Br₁₂Cs₄PbSn₃ (I4/m) | TPSS (remark: doubtful: it includes the strain energy of another functional's geometry) | energy of formation: -1.4 eV per atom
Au₃Rh₄Y₆Zn₃ (Amm2) | r2SCAN | energy of formation: -0.8 eV per atom
GeSc₂Te₄ (I4̄m2) | PET-OMAD-S (machine-learned potential) | energy of formation: -0.8 eV per atom
B₄Lu₂Rh₅ (Fmmm) | PET-OMAD-S (machine-learned potential) | energy of formation: -0.7 eV per atom
ordered In₀.₄Al₀.₆P₀.₆Sb₀.₄ (R3m) | PET-OMAD-S (machine-learned potential) | energy of formation: -0.2 eV per atom
ordered Cd₀.₂Zn₀.₈S₀.₄Te₀.₆ (R3m) | PBEsol+D3(BJ) (remark: doubtful: it includes the strain energy of another functional's geometry) | energy of formation: -0.3 eV per atom
Ag7Cu3 (P4/mmm) | MACE-MPA-0 (machine-learned potential) | energy of formation: 0.0 eV per atom
CGeSi (I4̄m2) | PBEsol | energy of formation: 0.3 eV per atom